First-principles data

crystal & space group & system & theory & remark & result \\
\hline
Pca2₁ ZrO$_{2}$ with Y on 6.25% and Nb on 6.25% of the cation sites & - & film orientation (001), +2% biaxial strain, Zr$_{28}$Y$_{2}$Nb$_{2}$O$_{64}$ simulation cell, one quasi-random structure & r²SCAN+rVV10 & not checked against measurements & calculated band gap (counting any defect levels) 3.62 eV \\
amorphous Si$_{44}$N$_{62}$H$_{26}$ (a model of SiN:H at 20 at.% H concentration) & - & reaction Si-N + NH3 → Si-NH2 + H-N of one molecule with one Si-N bond, at a typical 1.72 Å bond making Si–N–Si angles of 123° and 147°, target Si bonded to 4 N, leaving N to 3 Si & rev-vdW-DF2 on r²SCAN+rVV10 geometries & the same calculation in r2SCAN+rVV10 missed its lab check on reaction energies; the glass is a bond-switching model; other bonds change too; the attacked bond doesn't fully break & reaction energy (from the free gas and the empty glass, negative if favourable) 2.94 eV \\
bare RuAl(110) & - & surface Ru atom (bonded to 6 Al and 4 Ru, and to Si and Cl of the adsorbate; 0.2 Å above the adsorbate-free surface's top heavy atom; one of 2 alike) beside reacted SiMe2Cl2 (split into C2H6Si (on Ru) and 2 × Cl (on Al and Ru)), coverage 1.00 per nm² & r²SCAN ΔSCF on r²SCAN+rVV10 geometries & its lab check passed, but had no case like this; other products may be lower & core-level Ru 3d5/2 binding-energy shift (relative to the substrate's own line) 0.28 eV; initial-state part of the Ru 3d5/2 shift (relative to the substrate's own line) 0.28 eV; final-state (screening) part of the Ru 3d5/2 shift (relative to the substrate's own line) 0.00 eV \\
otherwise H-terminated Si(110) & - & band of the Sb-H stretch of SbH2 bonded to Si (2 modes per cell) at the reacting site after the step SbH3(g) → SbH2* + H* (at two bonded surface atoms (bare Si and bare Si)), A$_{cell}$ = 1.3 nm² & rev-vdW-DF2 & the product may have lower forms & mean length of the stretching bonds 1.744 Å \\
amorphous SiO$_{2}$ with 4.1 OH/nm² & - & reaction O-H* + Mo(C6H6)2 → O-Mo(C6H6)(C6H6·H)* at a full inhibitor layer of (dimethylamino)trimethylsilane (bound by SiMe3(NMe2) + H* → SiC3H9* + C2H7N; 2.8 per nm²), slab cell with a surface area of 1.45 nm² & ωB97M-V//r²SCAN+rVV10 & not checked against measurements; a spectator ligand has slipped on or left its metal; a structure isn't fully relaxed; one patch of a glass that a learned potential made; the slab has a lower form & transition-state energy (relative to the separated reactants) 2.93 eV; shift of the transition-state energy by the inhibitor (inhibited less uninhibited surface, each at its best site) 2.86 eV; reaction energy (from the separated reactants to the adsorbed products) 1.73 eV \\
L12 Pt$_{3}$Sn & No. 221 & cell and coordinates from the r²SCAN meta-GGA & r²SCAN + Boltzmann transport with a constant relaxation time & this method missed its lab check on Hall coefficients for a constant mean free path; the lattice has imaginary phonons at 295 K in one or more functionals; the mean Hall coefficient's sign depends on the scattering that is assumed & ordinary weak-field Hall coefficient at 295 K (negative if electron-like) -6.21 ×10⁻¹⁰ m³/C \\
wurtzite AlN with 8.33% Gd on the cation sublattice & - & (0001)-oriented film at +3% biaxial strain, single Al$_{44}$Gd$_{4}$N$_{48}$ special quasirandom structure, monodomain & GGA-PBEsol & not checked against measurements & elastic constant C11 291 GPa; elastic constant C12 102 GPa; elastic constant C13 108 GPa; elastic constant C33 236 GPa; elastic constant C44 110 GPa \\
reaction Ni(CH3N(CH3)CHCH(CH3)O)(dmap)* → Ni(dmap)* + CH3N(CH3)CHCH(CH3)O* on Ni/Si-terminated NiSi(111) & - & dmap: 1-dimethylamino-2-propoxide & RPBE//rev-vdW-DF2 & this method puts whole depositions too far uphill & reaction energy (each species adsorbed separately) -1.69 eV \\
bare Ir(111) surface & - & surface Ir atom (bonded to 9 Ir, and to Si of the adsorbate; 0.1 Å above the adsorbate-free surface's top heavy atom) beside reacted trisilylamine (split into H3NSi3 (on Ir) and 6 × H (on Ir)), coverage = 0.98/nm2 & r²SCAN ΔSCF on r²SCAN+rVV10 geometries & its lab check passed, but had no case like this; other products may be lower & core-level Ir 4f7/2 binding energy (from the Fermi level, calibrated to one measured line) 60.46 eV; core-level Ir 4f7/2 binding-energy shift (relative to the substrate's own line) -0.35 eV; initial-state part of the Ir 4f7/2 shift (relative to the substrate's own line) -0.48 eV; final-state (screening) part of the Ir 4f7/2 shift (relative to the substrate's own line) 0.13 eV \\
amorphous In-Ga-Zn oxide (In:Ga:Zn = 1:3:2) & - & In atom (neighbours O at 2.01, 2.04, 2.06 and 2.10 Å; nearest metal Zn at 2.88 Å; 4.49 Å from the defect) at an O vacancy (charge +1; the missing O was bonded to 2 Ga and 1 Zn; nearest metals Ga at 1.7 Å, Zn at 2.9 Å, Ga at 3.0 Å, Ga at 3.1 Å and Ga at 3.3 Å) & LAK on r²SCAN geometries & not checked against measurements; a learned potential made the glass; the isotropic part lacks core polarization; this form is never the stable one in HSE06 & isotropic ¹¹⁵In hyperfine coupling 219 MHz; principal ¹¹⁵In hyperfine value (smallest in size) 214 MHz; principal ¹¹⁵In hyperfine value (middle in size) 214 MHz; principal ¹¹⁵In hyperfine value (largest in size) 229 MHz \\
gas-phase ion-pair formation e⁻ + GeH2(thf) → GeH(thf)⁺ + H⁻ + e⁻ & - & thf: tetrahydrofuran & PBE0-D3(BJ)//ωB97X-D3(BJ) & not checked against measurements & thermochemical threshold energy at 0 K 8.17 eV \\
L12 YPd$_{3}$ & No. 221 & - & PBEsol + Boltzmann transport with electron-phonon scattering & the same calculation in r2SCAN missed its lab check on Hall coefficients for a constant mean free path & ordinary weak-field Hall coefficient at 295 K (negative if electron-like) 0.769 ×10⁻¹⁰ m³/C; phonon-limited Hall mobility at 295 K 7.4 cm²/(V s) \\
orthorhombic Ni$_{2}$Si & No. 62 & v$_{\mathrm{Si}}$ center & PBEsol + dilute-defect thermodynamics & the same calculation in r2SCAN missed its lab check on diffusion in compounds & effective (Arrhenius) formation energy at 300 °C (stoichiometric crystal) 1.13 eV; effective (Arrhenius) formation energy at 300 °C (0.2 at.% excess Ni) 0.52 eV; effective (Arrhenius) formation energy at 300 °C (0.2 at.% excess Si) 2.73 eV \\
beta-Ga$_{2}$O$_{3}$ (C2/m) containing 3.2×10²¹ scandium atoms per cubic centimeter in place of 8.33% of its gallium atoms & - & neutral dopant in a periodic supercell, site coordinated by 6 O, undoped r2SCAN lattice parameters, without SOC & LAK on r²SCAN geometries & not checked against measurements & dopant scattering potential for electrons (rms matrix element times cell volume, between states 0.87 Å⁻¹ apart and 1.74 eV from the band edge) 24 eV Å³ \\
zinc-blende InAs & F-43m & Se on As's site, charge +1, no free-carrier scattering, 1e20 defects/cm³ & r²SCAN + T-matrix and Boltzmann transport & this method missed its lab check on dopants that give free carriers; the host's gap nearly or wholly closes in this functional & lattice thermal conductivity at 300 K (with only the defect's mass change) 24.2 W/(m K) \\
amorphous InGaZnO4 (cooled at 270 K/ps) & - & Ga atom (bonded to 4 O; 2.91 Å from the defect) at interstitial H (charge +1; as a hydroxyl; nearest metals Ga at 2.4 Å, Ga at 2.6 Å, In at 2.7 Å, In at 2.8 Å and Ga at 2.9 Å) & LAK on r²SCAN geometries & such values missed their lab check; a learned potential made the glass & quadrupole coupling C_Q of ⁷¹Ga 29.6 MHz \\
bare Mo(110) surface & - & C atom (bonded to H, 2 C and Ru; one of 4 alike) of intact adsorbed tricarbonyl(1,3-cyclohexadiene)ruthenium, coverage = 0.89/nm2 & r²SCAN ΔSCF on r²SCAN+rVV10 geometries & not checked against measurements & initial-state part of the C 1s shift (relative to C bonded to H, 2 C and Ru in gaseous Ru(chd)(CO)3, 1.43, 1.51 and 2.22 Å from its heavy neighbours, after adding the adsorbate-free surface's work function) 0.63 eV \\
Ru(0001) surface with a 1/4 ML p(2×2) oxygen adlayer in hcp hollow sites & - & surface Ru atom (bonded to 9 Ru, and to Cl of the adsorbate; 1.2 Å below the adsorbate-free surface's top heavy atom; one of 2 alike) beside intact adsorbed HfCp2Cl2, coverage = 0.99/nm2 & r²SCAN on r²SCAN+rVV10 geometries & - & Bader charge of Ru (ground state) 0.10 e; Bader charge of Ru (with the core hole, counting its charge) -0.19 e \\
2H-MoS$_{2}$ & - & N$_{\mathrm{S}}$–v$_{\mathrm{S}}$ center, 2H polytype, at the measured lattice, charge +1, atom: S with 3 Mo at 2.37 to 2.42 Å, 3.3 Å from the defect & r²SCAN ΔSCF & such values missed their lab check, which had only other elements & initial-state part of the S 2p shift (relative to the perfect crystal) 0.51 eV \\
the gas-phase ion-pair formation e⁻ + Pd(PF3)2 → Pd(PF3)⁺ + PF3⁻ + e⁻ & - & - & B2GP-PLYP-D3(BJ)//ωB97X-D3(BJ) & not checked against measurements & thermochemical threshold energy at 0 K 10.39 eV \\
gas-phase reaction WOI4 → WOI3 + I & - & - & a collision-limit estimate on CCSD(T)//PBE0-D3(BJ) with Lindemann falloff & not checked against measurements & log10 of an upper bound on the rate constant in s⁻¹ (300 °C, in 100 Pa of N2) 3.5 \\
an O vacancy near the interface of amorphous Al2O3 on amorphous In3GaZn2O8 & - & 2.1 Å into the amorphous Al2O3 from interface 2, at a site bonded to 2 Al, Fermi level at the VBM of amorphous In3GaZn2O8, against O2 molecules & HISS & one site in one model; not converged with the cell's size; a lower structure may be missing; not checked against measurements & formation energy (charge +2) -1.58 eV \\
gaseous InCl3(PMe3)⁺ & - & doublet, in loosely held pieces, cation of: trichloro(trimethylphosphine)indium & ωB97X-D3(BJ) & - & zero-point energy 3.200 eV \\
(30$\bar{3}$2) symmetric tilt grain boundary about the [1$\bar{2}$10] axis in hcp Os & - & - & r²SCAN & - & shortest Os-Os distance 2.48 Å \\
4H-SiC & P63mc & vacancy of C next to a vacancy of C, 4H polytype, charge -1, spin 1/2, on the quasi-cubic site of C and the quasi-cubic site of C, about C1 symmetry, nucleus: Si with 3 C at 1.87 to 1.93 Å, 3.12 Å from the atom with the most spin & r²SCAN on HSE06 geometries & - & net spin on the atom (in its Voronoi cell) 0.106 electrons \\
Heusler ScPt$_{2}$In & - & cell and coordinates from the r²SCAN meta-GGA & HSE & the lattice has imaginary phonons at 295 K in one or more functionals & mean Fermi velocity 9.73 ×10⁵ m/s \\
zinc blende SiGe & - & v$_{\mathrm{Ge}}$ center, an ordered alloy, charge -2, spin 1, about D2d symmetry, nucleus: Si with 4 Ge at 2.40 to 2.44 Å, 4.24 Å from the atom with the most spin, mean of 4 alike & HSE & a lower, rearranged state exists; the state is in doubt & net spin on the atom (in its Voronoi cell) 0.039 electrons; net s spin on the atom (in its PAW sphere) 0.004 electrons; net p spin on the atom (in its PAW sphere) 0.014 electrons; net d spin on the atom (in its PAW sphere) 0.001 electrons \\
isolated neutral O–Mo atom pair & - & most stable electronic state found within the spin-unrestricted approach & scalar-relativistic Hartree-Fock & unlike r2SCAN's & net number of unpaired spins (0.7 Å apart) 2; net number of unpaired spins (1.4 Å apart) 4 \\
O adlayer on the Ni(111) surface & - & lateral cell area: 0.85 nm² & rev-vdW-DF2 & not checked against measurements & mean formation energy per adsorbate (15.3 per nm², against O2(g)) -1.48 eV; mean formation energy per adsorbate (16.5 per nm², against O2(g)) -1.31 eV \\
dissociative electron attachment to gas-phase CrF$_{5}$ yielding F⁻ and CrF$_{4}$ & - & - & B2GP-PLYP-D3(BJ)//ωB97X-D3(BJ) & not checked against measurements & thermochemical threshold energy at 0 K -1.79 eV \\
gaseous IrO2H2⁻ & - & triplet, anion of: dihydridodioxoiridium & ωB97X-D3(BJ) & a ground state's spin is unsure & Ir-O distance (center to ligand) 1.791 Å; Ir-H distance (center to ligand) 1.579 Å; H-Ir-H angle 85 degrees; smallest H-Ir-O angle 89 degrees; largest H-Ir-O angle 123 degrees; O-Ir-O angle 138 degrees \\
a shorted capacitor of polar (Pca21) Hf0.5Zr0.5O2 (001) between Al(110) electrodes & - & 8 cation planes thick, ordered alloy, fcc Al strained to fit the film, abrupt single-domain model, polarization counted from cubic fluorite & r²SCAN+rVV10 & not checked against measurements & mean out-of-plane polar cation-anion offset in the bulk 0.29 Å \\